transition-state theory on r2SCAN+rVV10 predicts that Hf(NO3)4 adsorbed on a full inhibitor layer of (dimethylamino)trimethylsilane (bound by SiMe3(NMe2) + H* → SiC3H9* + C2H7N; 2.5 per nm²), less one molecule per cell, on amorphous HfO2 film surface with an areal OH density of 6.7/nm² (supercell area of 1.19 nm²) (remark: not checked against measurements; one patch of a glass that a learned potential made; with estimated vibrations) has an Arrhenius parameter E_a of molecular desorption at 250 °C of 2.21 eV, a log10(A_des / s⁻¹) for molecular desorption at 250 °C of 21.5, a 150 °C rate constant for desorption as the intact molecule, as log10(k/s⁻¹) of -4.8, a 250 °C rate constant for desorption as the intact molecule, as log10(k/s⁻¹) of 0.2 and a 350 °C rate constant for desorption as the intact molecule, as log10(k/s⁻¹) of 3.6.